Simulation summary

crystal	symmetry	case	functional	remark	result
AlMe2(OiPr) adsorbed on Ru(0001), with a full layer of H in fcc hollows	-	coverage 0.99 per nm², intact	r2SCAN+rVV10	not checked against measurements; counts from the monomer, though the vapour can be largely dimers; at best metastable, as a reacted form is lower in r2SCAN+rVV10	adsorbate binding energy Eb (more negative = stronger binding) -0.81 eV
diamond cubic silicon	-	Re interstitial defect, charge -1, spin 1, about Td symmetry, nucleus: Si with 4 Si at 2.31 to 2.35 Å, 4.76 Å from the atom with the most spin, mean of 4 alike	PBEsol on HSE06 geometries	sensitive to the k-mesh; the isotropic part lacks core polarization	Fermi-contact hyperfine coupling a for silicon-29 3.87 MHz; ²⁹Si anisotropic hyperfine parameter b (with A∥ = a + 2b) 0.14 MHz
ferroelectric lithium niobate	R3c	Y incorporated on the Nb sublattice	HSE	-	most positive stable charge 4 e; lower end of the stable charge-state range -2 e
amorphous multicomponent oxide with In, Ga and Zn cations in a mole ratio of 1:3:6	-	O atom (bonded to 1 In, 1 Ga and 2 Zn; 3.99 Å from the defect) at interstitial H (charge -1; as a hydroxyl; nearest metals Zn at 2.5 Å, Ga at 2.5 Å, In at 2.6 Å, Zn at 2.6 Å and Zn at 2.9 Å)	r²SCAN	such values missed their lab check; a learned potential made the glass; metals trap two of the electrons, and in HSE06 such forms are almost never as stable as charge +1; includes a lasting rearrangement of the glass	¹⁷O NMR quadrupolar coupling parameter C_Q -2.62 MHz; electric-field-gradient (EFG) asymmetry η 0.59
wurtzite GaN with 12.5% Mg and 12.5% Ge on the cation sublattice	-	fully relaxed Ga₃₆Mg₆Ge₆N₄₈ supercell, one special quasi-random structure	DFT-LDA	not checked against measurements	a 3.170 Å; lattice parameter c 5.149 Å
gas-phase reaction Mg(nPr)2 → MgH(nPr) + propene	-	-	transition-state theory on r2SCAN-D4//PBE0-D3(BJ)	not checked against measurements	log10 of the high-pressure-limit rate constant in s⁻¹ at 200 °C 0.9; log10 of the high-pressure-limit rate constant in s⁻¹ at 300 °C 3.1; log10 of the high-pressure-limit rate constant in s⁻¹ at 400 °C 4.7
wurtzite AlN alloyed with B at 8.33% of the cation sites	-	σ = 0, monodomain, single SQS configuration, Al₄₄B₄N₄₈	GGA-PBEsol	not checked against measurements	e33 piezoelectric coefficient 1.51 C/m2; e31 piezoelectric coefficient -0.60 C/m2; e15 piezoelectric coefficient -0.29 C/m2; e31,eff of a substrate-clamped thin film -1.06 C/m2
amorphous SiO₂ with a methylated surface, used as a model of SiOCH, having 2.8 Si-CH₃ and 1.4 OH per square nanometer	-	Mo(C6H6)2 adsorbed, 1.45 nm² supercell, gas pressure 10 Pa	transition-state theory on optB88-vdW//r2SCAN+rVV10	not checked against measurements; a structure isn't fully relaxed; one patch of a glass that a learned potential made; the slab may have a lower form	common logarithm of the fraction of sites occupied by the intact molecule at equilibrium at 250 °C, disregarding reactions -5.2
amorphous InGaZnO₄ film surface with an areal OH density of 6.9/nm²	-	reaction Hf(NMe2)4 → Hf(NMe2)3* + NMe2* (Hf(NMe2)4 = tetrakis(dimethylamido)hafnium), simulation cell cross-section 1.16 nm²	HSE06-D3(BJ)//r2SCAN+rVV10	r2SCAN+rVV10 missed its lab check on barriers; a lower, reacted state exists; crowded by its periodic images; one patch of a glass that a learned potential made; the saddle may be that of another motion; the slab has a lower form	surface reaction barrier starting from the adsorbed state 0.95 eV
monoclinic ZrO2	P21/c	Cu on Zr's site, charge 0, spin 1/2, about C1 symmetry, nucleus: Zr with 7 O at 2.08 to 2.18 Å, 2.08 Å from the atom with the most spin	r2SCAN on HSE06 geometries	hardly checked against measurements for such a metal; the isotropic part lacks core polarization; in a test radical the isotropic part was over 25% off the all-electron value	⁹¹Zr anisotropic hyperfine coupling constant b (A∥ = a + 2b) -0.50 MHz
gas-phase dissociation SnMe(OMe)3⁻ → SnMe(OMe)2 + OCH3⁻	-	-	ωB97M-V//ωB97X-D3(BJ)	not checked against measurements	dissociation energy (T = 0 K) 2.38 eV
electron-induced loss of a singly charged iodine cation from gas-phase SiBrI leaving neutral SiBr and 2 free electrons	-	-	ωB97M-V//ωB97X-D3(BJ)	not checked against measurements	thermodynamic threshold energy at 0 K 13.20 eV
bare W(110) surface	-	reaction [C2H3O2]* + WCl5 → Cl* + [C2H3O2]WCl4* at a full inhibitor layer of acetic acid (bound by AcOH → C2H3O2* + ½ H2; 7.4 per nm²), 1.48 nm² supercell, gas pressure 10 Pa	transition-state theory on optB88-vdW//r2SCAN+rVV10	not checked against measurements; from a constrained structure, not a true saddle; the adsorbed precursor is ionized, so this holds only at about one per cell; with estimated vibrations	Arrhenius activation energy of the reaction from the adsorbed state at 400 °C 4.34 eV; common logarithm of the forward reaction rate coefficient (per second, from the adsorbed state) at 400 °C -19.9
the reaction CH2CHCH2O* + O* → CH2CHCHO* + OH* on Cu(111)	-	-	harmonic transition-state theory on RPBE//rev-vdW-DF2	-	log10 of the forward rate constant in s⁻¹ at 200 °C, per site at unit coverages 6.4; log10 of the forward rate constant in s⁻¹ at 300 °C, per site at unit coverages 7.5; log10 of the forward rate constant in s⁻¹ at 400 °C, per site at unit coverages 8.3; 300 °C reverse rate constant per site at unit coverages, log10(k/s⁻¹) 4.3
cassiterite (tin dioxide)	-	Pt interstitial defect	r²SCAN	the spin is unsure; a lower state may be missing	number of unpaired electrons per defect of charge +4 0.0; number of unpaired electrons per defect of charge +3 1; number of unpaired electrons per defect of charge +2 0.0; μ_Pt in the PAW sphere at defect charge state q = +3 0.55 Bohr magnetons
hexagonal Al₅W	P6₃22	Al monovacancy	GGA-PBEsol	the same calculation in r2SCAN missed its lab check on diffusion in compounds	effective energy of formation of the defect at 300 °C, stoichiometric crystal 1.43 eV
the gas-phase reaction Cr(CO)5(PH3) → Cr(CO)5 + PH3	-	-	ωB97M-V//PBE0-D3(BJ) in PySCF	this method missed its lab check	BDE at 298 K 136.5 kJ mol⁻¹
Ga-Zn-O in the amorphous phase (Ga:Zn at. ratio 5:1)	-	12 O atoms (those within 4 Å of the defect) at an O vacancy (charge +2; the missing O was bonded to 3 Ga and 1 Zn; nearest metals Ga at 2.1 Å, Ga at 2.3 Å, Ga at 2.8 Å, Zn at 2.9 Å and Ga at 3.1 Å)	r²SCAN	not checked against measurements; a learned potential made the glass; includes a lasting rearrangement of the glass; without the cell's charged background, about 0.2 eV higher per unit of positive charge	average initial-state O 1s core-level binding energy shift relative to the same atoms in the defect-free structure 0.34 eV
In-Zn-O in the amorphous phase (In:Zn at. ratio 1:2)	-	In atom (neighbours O at 2.13, 2.15, 2.18, 2.19 and 2.46 Å; H at 1.86 Å; nearest metal Zn at 3.10 Å; 1.86 Å from the defect) at interstitial H (charge -1; as H on metal; nearest metals In at 1.9 Å, In at 1.9 Å, In at 3.1 Å, Zn at 3.1 Å and Zn at 3.2 Å)	r2SCAN ΔSCF	not checked against measurements; a learned potential made the glass; usually not the lowest form at this charge; without the cell's charged background, about 0.2 eV higher per unit of positive charge	In 3d core-level shift (CLS) from the mean In binding energy in the pristine film 0.10 eV
wurtzite gallium nitride	P6₃mc	Sc incorporated on the Ga sublattice paired with a Ga monovacancy, overall spin moment 2 μB when the defect charge is -1, 1 μB when it is -2	HISS	such barriers missed their lab check, and real ones can be far lower	Marcus electron-capture barrier, q = -1 0.41 eV; Marcus barrier for hole capture in charge state -2 0.81 eV
monoclinic ZrO₂, space group P21/c, doped with neodymium (12.5% of cation sites) and containing 3.12% compensating oxygen vacancies	-	fully relaxed Zr₂₈Nd₄O₆₂ supercell, one special quasi-random structure	GGA-PBEsol	-	direction-averaged clamped-strain static permittivity 21.0; smallest principal component of the clamped static dielectric tensor 17.9; intermediate principal static dielectric constant (strain-clamped) 21.6; highest principal static relative permittivity at constant strain 23.4
gas-phase reaction GaMe2(NEtMe) → GaHMe2 + MeN=CHMe	-	-	transition-state theory on ωB97M(2)//PBE0-D3(BJ)	not checked against measurements	log10 of the high-pressure-limit rate constant in s⁻¹ at 200 °C -4.5; log10 of the high-pressure-limit rate constant in s⁻¹ at 300 °C -1.4; log10 of the high-pressure-limit rate constant in s⁻¹ at 400 °C 0.8
Al-doped, O-deficient tetragonal Hf₀.₅Zr₀.₅O₂ (P42/nmc) with Al on 6.25% of cation sites and compensating vacancies on 1.56% of O sites	-	polar-phase (111) in-plane lattice, ε∥ = +2%, this phase in its lowest-energy epitaxial orientation, single quasirandom Hf₁₅Zr₁₅Al₂O₆₃ supercell	HSE06 on r2SCAN+rVV10 geometries	the same calculation in r2SCAN+rVV10 missed its lab check; the tetragonal cell is distorted, and is tetragonal only on average	ΔE relative to the polar Pca2_1 film 9.0 meV per formula unit
reaction Al(Me-amd)* → Al* + Me-amd* on Al-terminated θ-CuAl2(001)	-	Me-amd: N,N'-dimethylacetamidinate	RPBE//rev-vdW-DF2	-	forward activation barrier from the adsorbed reactant 0.05 eV
an isolated pair of neutral Pd and Hf atoms	-	lowest electronic state found, classical scattering by the repulsive part of the potential, Pd striking Hf at rest, by laboratory energy	scalar-relativistic r2SCAN	not checked against measurements	nuclear stopping cross section per target atom at a projectile energy of 160 eV 359 eV Å²; nuclear stopping cross section per target atom at a projectile energy of 479 eV 724 eV Å²; nuclear stopping cross section per target atom at a projectile energy of 1596 eV 1440 eV Å²; nuclear stopping cross section per target atom at a projectile energy of 4789 eV 2450 eV Å²
aqueous conversion of [Pb(HO2)(H2O2)(OH)] (distorted trigonal pyramidal, singlet, ligand bound by 1 O and 1 OH, protonated at O ×2 and coordinated O) to [Pb(HO2)2(H2O)2] (seesaw, singlet, ligand bound by 2 O, protonated at O ×2)	-	balanced by liquid water; ligand, in any protonation state: peroxide	LC-ωPBE-D3(BJ)/SMD//B3LYP-D4 with no outer waters	not checked against measurements	standard Gibbs energy change at 25 °C 16.9 kJ mol⁻¹
arsenic on Si sites in the tetragonal MoSi₂(110) / Ta-terminated WC-type TaN(0001) coincidence interface	-	one impurity atom per 0.71 nm², near-coincidence match of 4:9 surface cells, in-plane rotation 0.1°, misfit accommodated by straining TaN 2.8% and 2.5%	r²SCAN	not checked against measurements; an idealized interface, with no sites tried inside the TaN	minimum segregation energy over all sites, relative to a substitutional site in bulk MoSi₂ (negative if bound) -0.22 eV
amorphous multicomponent oxide with In, Ga and Zn cations in a mole ratio of 2:1:3	-	Zn atom (bonded to 4 O; to 5 O without the defect; 2.02 Å from the defect) at an O vacancy (charge 0; the missing O was bonded to 1 In, 2 Ga and 1 Zn; nearest metals Ga at 1.5 Å, In at 1.9 Å, Zn at 2.0 Å, Ga at 2.4 Å and In at 3.2 Å)	r²SCAN	not checked against measurements; a learned potential made the glass; with the core hole its sign may differ	initial-state Zn 1s core-level binding energy shift relative to the Zn average in the defect-free film 0.27 eV; initial-state ΔBE(Zn 1s) vs. the same atom without the defect 0.34 eV
reaction Al(C₂H₅)₂* + RuCl₂(CO)₃* → Al(C₂H₅)₂Cl* + RuCl(CO)₃* on the Al-terminated RuAl(100) surface	-	-	harmonic transition-state theory on RPBE//rev-vdW-DF2	close to its periodic image, so may depend on the cell's size; no saddle, as the path falls straight to the products	log10 of the forward rate constant in s⁻¹ at 200 °C, per site at unit coverages 0.9; log10 of the forward rate constant in s⁻¹ at 300 °C, per site at unit coverages 2.7; log10 of the forward rate constant in s⁻¹ at 400 °C, per site at unit coverages 3.9; 300 °C reverse rate constant per site at unit coverages, log10(k/s⁻¹) -3.4
polar orthorhombic (Pca21) Hf0.5Zr0.5O2 with Yb on 6.25% of the cation sites and compensating vacancies on 1.56% of the O sites	-	stress-free, one quasi-random Hf15Zr15Yb2O63 cell, uniform polarization reversal through the tetragonal structure	r2SCAN+rVV10	-	mean anion–cation relative displacement 0.539 Å; effective charge per anion over the polarization reversal path -1.96 e
NiSi(010) without adsorbates, in the Pnma convention that takes b as the shortest axis	-	reaction H2 → H* + H*, 1.13 nm² supercell, gas pressure 10 Pa	transition-state theory on optB88-vdW//r2SCAN+rVV10	r2SCAN+rVV10 missed its lab check on barriers; the slab has a lower form	Arrhenius activation energy of the reaction from the adsorbed state at 250 °C 0.36 eV; common logarithm of the forward reaction rate coefficient (per second, from the adsorbed state) at 250 °C 9.4; lg(k_rev/s⁻¹), T = 250 °C 11.4; base-10 logarithm of the reactive sticking coefficient, 250 °C -5.4
AlN(10-10), with one F on each top Al and one H on each top N, after adsorbing 8.6 HF per nm²	-	0.93 nm^2 surface supercell	r2SCAN+rVV10	a rebuilt layer, which a real surface needn't reach; from a provisional projection	pre-modification mean ICOHP of the back bonds to Al that survive, at surface N that becomes bonded to 1 added H -5.67 eV; bond-averaged ICOHP for intact back bonds from surface N with 1 added H to neighboring Al, after modification -5.50 eV